Simulation summary

r2SCAN+D4 run on (NS2F2)(BF4) in Imm2, orthorhombic finished: ΔE_f = -1.79 eV/atom
r2SCANh run on KLiS in P4/nmm, tetragonal finished: ΔE_f = -1.45 eV/atom